Within r²SCAN + harmonic transition-state theory, a single C atom inserted into amorphous Mo2C (mean over cells, no tunneling) (remark: not checked against measurements; a most stable site has a host atom moved to another place, and a lower one may have been missed; mostly host atoms move at a saddle, so the prefactor is poor; exchange with the host's own atoms wasn't searched, and may be easier; for H in metallic glasses such barriers are mostly above the measured ones; a learned potential made the glass; may be off by several orders of magnitude) is found to have a base-10 logarithm of the diffusivity in m²/s at 25 °C of -52.2, a base-10 logarithm of the diffusivity in m²/s at 100 °C of -43.1 and a base-10 logarithm of the diffusivity in m²/s at 400 °C of -26.8.
Within PBEsol, the band of the O-H stretch of hydrogen-bonded OH bonded to Hf and Si (one mode per cell) at the reacting site after the step O-SiMe3* + HfCl4 → O-HfCl3* + SiMe3Cl (earlier: SiMe3(NMe2) binds at O-H and loses NMe2 as HNMe2) on hydroxylated (101) face of α-cristobalite SiO2 with 4.9 OH nm⁻² present as single silanols (1.6 nm² cell) (remark: not checked against measurements; the product may have lower forms) is found to have an IR intensity per cell with the field normal to the surface of 1.5 km/mol.
Sc on Zr's site in monoclinic ZrO2 [P21/c] (charge +1, spin 1, about C1 symmetry, nucleus: Zr with 7 O at 2.06 to 2.25 Å, 2.19 Å from the atom with the most spin) was studied in HSE06 (remark: a lower, rearranged state exists; the isotropic part lacks core polarization), where its anisotropic component (A∥ − A_iso)/2 of the ⁹¹Zr hyperfine tensor equals 0.31 MHz.
An O atom (neighbours In at 2.06 Å (which has 5 O), In at 2.10 Å (5 O), In at 2.17 Å (5 O); 2.54 Å from the defect) at an O vacancy (charge 0; the missing O was bonded to 3 In and 1 Ga; nearest metals Ga at 1.5 Å, In at 2.2 Å, In at 2.2 Å, In at 2.8 Å and In at 3.6 Å) in amorphous In-Ga-Zn oxide (In:Ga:Zn = 10:1:1) was studied in r²SCAN with a full core hole (remark: such values missed their lab check; a learned potential made the glass; the structure isn't a minimum in HSE06; includes a lasting rearrangement of the glass), where its O K-edge onset energy relative to that of the same atom in the defect-free cell equals -0.05 eV and its O K-edge absorption centroid shift relative to the same atom without the defect equals -0.24 eV.